DFT results

Ta2PdSe6 [C2/m], Bi substituting for Se (site 2 of 3), 1 in 18 by LDA (remark: doubtful: it includes the strain energy of another functional's geometry) -> substitutional energy 1.76 eV
InCu3O2 [Pccm], neutral O vacancy, 24-atom cell by vdW-DF -> electronic density of states near the Fermi level (within about 0.4 eV) 0.179 states/eV per atom
monoclinic cobalt selenide (CoSe$_2$) [C2/m, no. 12], (001) surface plane, 8.0 Å film by PBEsol -> WF 4.83 eV
trigonal HgSbAs(11$\bar{2}$0) surface [P3m1, no. 156], 9.9 Å film by BEEF-vdW -> ionization potential 4.65 eV